| compound | symmetry | method | density of states at the Fermi level [per eV per atom] |
|---|---|---|---|
| SrLaCuSi3 | Fmmm | r2SCAN | 0.44 |
| B4NbZr | P6/mmm, hexagonal | r2SCAN | 0.23 |
| Ga3Ge2Mg8 | Cmmm, orthorhombic | r2SCAN | 0.20 |
| Rh4Pt3Sn | C2/m | r2SCAN | 1.44 |
| ScMnRhPt | F-43m | r2SCAN | 0.35 |
| AlAu6Mg5 | Immm, orthorhombic | r2SCAN | 0.26 |
| As2Pd6Sb | C2/m, monoclinic | r2SCAN | 0.43 |
| GaMgPt | P63/mmc, hexagonal | r2SCAN | 0.29 |
| ScCoRuSi | F-43m | r2SCAN | 0.058 |
| BaAgGe | Pmma | r2SCAN | 0.30 |
| Mn2Pt9As | P4/mmm | r2SCAN | 0.66 |
| CP2Ru2Sr2 | C2/m, monoclinic | r2SCAN | 0.53 |
| Sr2Mg3Au2 | C2/m | r2SCAN | 0.46 |
| CoZn3 | P63/mmc, hexagonal | r2SCAN | 0.40 |
| Bi4SeTe5 | C2/m, monoclinic | r2SCAN+rVV10 | 0.037 |
| AlCu4Ga3Sc2 | P-4m2, tetragonal | r2SCAN | 0.48 |
| PdPt3Zn | P21/m, monoclinic | r2SCAN | 1.12 |
| La3Ir2Pt2Ge4 | Immm | r2SCAN | 0.55 |
| LaPdGa2Ge | Imm2 | r2SCAN | 0.24 |
| Ni2Pd4Cu3 | C2/m | r2SCAN | 0.60 |
| Mn8WZr3 | P1, triclinic | r2SCAN | 0.65 |
| GaMg2SiSr | I4mm, tetragonal | r2SCAN | 0.25 |
| Ba3Ge3Zn2 | Cmcm, orthorhombic | r2SCAN | 0.022 |
| Ba3In4Zn2 | C2/m, monoclinic | r2SCAN | 0.20 |